First-principles data

Calculations on silicon-site cobalt (Co<sub>Si</sub>) in zinc-blende SiGe (F-43m, #216) (an ordered alloy, charge -1, spin 1, about Cs symmetry, nucleus: Co with 4 Ge at 2.36 to 2.41 Å, part of the defect and with the most spin) with DD-PBE0 on HSE06 geometries (remark: not checked against measurements) yield a cobalt-59 electric quadrupole coupling constant eQV_zz/h of 49.7 MHz. With hybrid DFT (HSE06), we obtain for boron-site cobalt (Co<sub>B</sub>) in c-BN (charge 0, spin 1, about Cs symmetry, nucleus: Co with 4 N at 1.77 to 1.79 Å, part of the defect and with the most spin) (remark: not checked against measurements; the sign means little, as η is near 1) a cobalt-59 electric quadrupole coupling constant eQV_zz/h of -53.3 MHz and a η<sub>EFG</sub> of 0.96. With PBEsol on HSE06 geometries, we obtain for hafnium-site cobalt (Co<sub>Hf</sub>) in hafnon (HfSiO<sub>4</sub>) (charge -1, spin 2, about C2v symmetry, nucleus: Co with 6 O at 2.03 to 2.12 Å, part of the defect and with the most spin) (remark: not checked against measurements) a cobalt-59 electric quadrupole coupling constant eQV_zz/h of 183 MHz. Calculations on titanium-site cobalt (Co<sub>Ti</sub>) in rutile TiO<sub>2</sub> (P4<sub>2</sub>/mnm, #136) (charge -2, spin 3/2, about D2h symmetry, nucleus: Co with 6 O at 2.05 to 2.08 Å, part of the defect and with the most spin) with PBEsol on HSE06 geometries (remark: not checked against measurements) yield a cobalt-59 electric quadrupole coupling constant eQV_zz/h of -104 MHz.